Calculated properties

We ran DFT-PBEsol on CrMn₈ (I4/mmm) and found that its magnetic moment per atom is 0.6 Bohr magnetons per atom. We ran PET-OMat-S (machine-learned potential) on TiAl7 (Fm-3m) and found that its formation enthalpy is -0.2 eV/atom.